formula & space group & case & functional & result \\
\hline
Ti₄CN₂O & P2/m & - & PBEsol+DMFT & maximum dynamically screened moment of a d shell in the paramagnetic state 0.096 μB; maximum equal-time d-shell moment 1.463 μB; quasiparticle mass renormalization 1.178 \\
CsNiH & Cmcm & lattice fixed to that of FrNiH & LDA & density of electronic states g(E) within roughly 0.2 eV on either side of the Fermi level 0.504 states/eV per atom \\
BaHfSb₂ & C2/m & - & SevenNet-l3i5 (machine-learned potential) & cell volume per atom 32.4 A^3/atom \\
Ta₂NbGe₆ & C222 & - & r²SCAN+rVV10 & E_form -0.27 eV/atom \\